At the HSE06-D3(BJ)//r2SCAN+rVV10 level, the reaction Hf(NMe2)4 → HfC8H24N4(H)* (in which the surface's O-H bond parts, with what it took from the surface in brackets; Hf(NMe2)4 = tetrakis(dimethylamido)hafnium) at a full inhibitor layer of CF3C2H4SH (bound by CF3C2H4SH + OH* → C3H4SF3* + H2O; 3.3 per nm²) on amorphous HfO₂ surface bearing 6.7 OH groups per nm² (1.19 nm² cell) (remark: not checked against measurements; one patch of a glass that a learned potential made) shows a ΔE_rxn (separated reactants → adsorbed products) of -1.29 eV.